{"formula": "CdSnAsP", "sg": "R3m", "xc": "r2SCAN+rVV10", "states at the Fermi level [per eV per atom]": 0.041}
{"formula": "ordered Mg2Ga0.5Al0.5", "sg": "#38", "xc": "DFT-r2SCAN", "states at the Fermi level [per eV per atom]": 0.35}
{"formula": "intermetallic IrInGa2", "sg": "#63", "xc": "DFT-r2SCAN", "states at the Fermi level [per eV per atom]": 0.29}
{"formula": "Eu2Cu5Al5", "sg": "Pmmm", "xc": "DFT-r2SCAN", "states at the Fermi level [per eV per atom]": 0.58}
{"formula": "Mg2PdSi", "sg": "R3m", "xc": "DFT-r2SCAN", "states at the Fermi level [per eV per atom]": 0.26}
{"formula": "ordered Mg1.5Zn2.5Ag", "sg": "#2", "xc": "DFT-r2SCAN", "states at the Fermi level [per eV per atom]": 0.23}
{"formula": "MgZrTa", "sg": "Cmme", "xc": "DFT-r2SCAN", "states at the Fermi level [per eV per atom]": 0.92}
{"formula": "Cu2AuIn4", "sg": "R-3m", "xc": "DFT-r2SCAN", "states at the Fermi level [per eV per atom]": 0.33}
{"formula": "intermetallic Y2Ga3", "sg": "#63", "xc": "DFT-r2SCAN", "states at the Fermi level [per eV per atom]": 0.42}
{"formula": "intermetallic Tb3Pt2Ga9", "sg": "#71", "xc": "DFT-r2SCAN", "states at the Fermi level [per eV per atom]": 0.28}
{"formula": "gold antimonide (AuSb2)", "sg": "#164", "xc": "r2SCAN+rVV10", "states at the Fermi level [per eV per atom]": 0.50}
{"formula": "intermetallic BaAg5Ga2", "sg": "#71", "xc": "DFT-r2SCAN", "states at the Fermi level [per eV per atom]": 0.43}
{"formula": "Y2RuPt3Ga4", "sg": "P-4m2", "xc": "DFT-r2SCAN", "states at the Fermi level [per eV per atom]": 0.43}
{"formula": "ZrCo4Zn", "sg": "F-43m", "xc": "DFT-r2SCAN", "states at the Fermi level [per eV per atom]": 1.15}
{"formula": "vanadium platinum silicide (V12PtSi3)", "sg": "#47", "xc": "DFT-r2SCAN", "states at the Fermi level [per eV per atom]": 0.98}
{"formula": "intermetallic Rh5Pt3", "sg": "#123", "xc": "DFT-r2SCAN", "states at the Fermi level [per eV per atom]": 1.43}
{"formula": "erbium platinum silicide (ErPt2Si2)", "sg": "#129", "xc": "DFT-r2SCAN", "states at the Fermi level [per eV per atom]": 0.43}
{"formula": "intermetallic HfNbMo", "sg": "#38", "xc": "DFT-r2SCAN", "states at the Fermi level [per eV per atom]": 0.90}
{"formula": "YAlSi", "sg": "Cmcm", "xc": "DFT-r2SCAN", "states at the Fermi level [per eV per atom]": 0.28}
{"formula": "Cu2ZrIn", "sg": "P63/mmc", "xc": "DFT-r2SCAN", "states at the Fermi level [per eV per atom]": 0.35}
{"formula": "iron niobium telluride (FeNbTe2)", "sg": "#53", "xc": "r2SCAN+rVV10", "states at the Fermi level [per eV per atom]": 0.37}
{"formula": "nickel copper arsenide (NiCuAs)", "sg": "#129", "xc": "DFT-r2SCAN", "states at the Fermi level [per eV per atom]": 0.62}
{"formula": "Ag2MnSbSe4", "sg": "#31", "xc": "r2SCAN+rVV10", "states at the Fermi level [per eV per atom]": 0.16}
{"formula": "gold indium gallium germanide (AuIn3Ga3Ge2)", "sg": "#189", "xc": "DFT-r2SCAN", "states at the Fermi level [per eV per atom]": 0.34}